Formula; System; Theory; Remark; Result
bond scission of adsorbed SiCl₂(CH₃)₂ that gives SiCl(CH₃)₂* and Cl* on nickel (111); -; rev-vdW-DF2; "this method missed its lab check; further bonds break past the saddle"; "activation barrier from the adsorbed reactant 0.48 eV; energy of the transition state relative to the gas-phase reactant -0.06 eV"
elementary step BC* → C* + B* over the aluminum-terminated (100) facet of RuAl; -; RPBE//rev-vdW-DF2; -; activation barrier from the adsorbed reactant 1.96 eV
CH₂CNH* → CH₂CN* + H* on Ni/Si-terminated NiSi(111); -; optB88-vdW//rev-vdW-DF2; "the same calculation in rev-vdW-DF2 missed its lab check; the surface itself rearranges"; "activation barrier from the adsorbed reactant 1.44 eV; energy of the transition state relative to the gas-phase reactant -1.17 eV"
reaction Ir(acac)(CO)2* → Ir(CH3C(O)CHC(CH2)O)(CO)2* + H* on Al/Ir-terminated IrAl(110); acac: acetylacetonate; rev-vdW-DF2; this method missed its lab check; "activation barrier from the adsorbed reactant 0.75 eV; energy of the transition state relative to the gas-phase reactant -1.97 eV"
CH₃CH(CH₂)CH₃* → CH₃C(CH₂)CH₃* + H* on Al/Sc-terminated Al₃Sc(111); -; rev-vdW-DF2; this method missed its lab check; activation barrier from the adsorbed reactant 0.65 eV
the reaction SiH2OC(CH3)(CHC(CH3)(O))* → acac* + SiH2* on Mo(110); acac: acetylacetonate; RPBE//rev-vdW-DF2; -; activation barrier from the adsorbed reactant 0.03 eV
the reaction CH3NH* → CH3N* + H* on Al/Co-terminated CoAl(110); -; rev-vdW-DF2; this method missed its lab check; activation barrier from the adsorbed reactant 0.42 eV
AlH(CH₃)Cl* dissociation into AlHCl* and CH₃* on the Al-terminated θ-CuAl₂(001) surface; -; r2SCAN+rVV10//rev-vdW-DF2; the same calculation in rev-vdW-DF2 missed its lab check; "activation barrier from the adsorbed reactant 0.54 eV; energy of the transition state relative to the gas-phase reactant -1.41 eV"
TiH(NH)F* → TiHF* + NH* on N/Ti-terminated TiN(100); -; rev-vdW-DF2; "this method missed its lab check; the saddle has no imaginary mode on a rigid slab"; activation barrier from the adsorbed reactant 2.63 eV
reaction Ir(cyclo[CCH2CH2CHCHCH2CH2CH])(MeCp)* → Ir(MeCp)* + cyclo[CCH2CH2CHCHCH2CH2CH]* on Ir(111) precovered with 5.0 O per nm²; 1.61 nm² surface supercell; RPBE//rev-vdW-DF2; only an estimate, as no saddle converged; "activation barrier from the adsorbed reactant 2.07 eV; reverse activation barrier from the separately adsorbed products 2.87 eV"
dissociation of adsorbed CCCC into 2 adsorbed C2 on the Si-terminated tetragonal WSi₂(112) surface; -; RPBE//rev-vdW-DF2; "the saddle has no imaginary mode on a rigid slab; the surface itself rearranges"; activation barrier from the adsorbed reactant 1.87 eV
reaction Mo(cyclo[CCHCHCHCHCH])(C6H6)* → Mo(C6H6)* + cyclo[CCHCHCHCHCH]* on Si-terminated hexagonal MoSi2(10-11); -; RPBE//rev-vdW-DF2; the top lies below the separated reactants or products; activation barrier from the adsorbed reactant -0.02 eV
Hf(NH)I₄* → Hf(NH)I₃* + I* on Hf/N-terminated HfN(100); -; rev-vdW-DF2; "this method missed its lab check; the program warned about an electronic state"; activation barrier from the adsorbed reactant 0.33 eV
splitting of SiCl₂CH₃* into CH₃* and SiCl₂* on the silicon-terminated (021) face of ZrSi₂ (c the shortest axis, b the longest); -; rev-vdW-DF2; this method missed its lab check; activation barrier from the adsorbed reactant 1.55 eV
the reaction iPr-amd* → CH3CH(CH3)NC(CH3)NC(CH3)CH3* + H* on Cu(111); iPr-amd: N,N'-diisopropylacetamidinate; optB88-vdW//rev-vdW-DF2; the same calculation in rev-vdW-DF2 missed its lab check; activation barrier from the adsorbed reactant 1.12 eV
reaction Ir(Me-amd)(CO)2* → Ir(CO)2* + Me-amd* on Si-terminated IrSi(011) (axes b < a < c); Me-amd: N,N'-dimethylacetamidinate; rev-vdW-DF2; this method missed its lab check; "activation barrier from the adsorbed reactant 0.22 eV; energy of the transition state relative to the gas-phase reactant -3.35 eV"